Computed values

1. In2PdBaSi [I4mm]: DFT-r2SCAN total magnetic moment per atom 0.00 μ_B/atom
2. chalcopyrite CdSiAs2 [I-42d]: DFT-HSE06 total magnetic moment per atom 0.00 μ_B/atom
3. ScSiTe3 [P21/m]: r2SCAN+rVV10 total magnetic moment per atom 0.00 μ_B/atom
4. InHg2Sb5 [Cm]: r2SCAN+rVV10 total magnetic moment per atom 0.00 μ_B/atom
5. Aurivillius-phase W2Bi2O9 [Pbcn]: DFT-r2SCAN total magnetic moment per atom 0.00 μ_B/atom
6. AuCaAs [P63/mmc]: DFT-r2SCAN total magnetic moment per atom 0.00 μ_B/atom
7. Ni8Fe2Ge [C2/m]: DFT-r2SCAN total magnetic moment per atom 0.95 μ_B/atom
8. Sr4Ni3O9 [P321]: r2SCAN+U (remark: the magnetic order is undecided) total magnetic moment per atom 0.04 μ_B/atom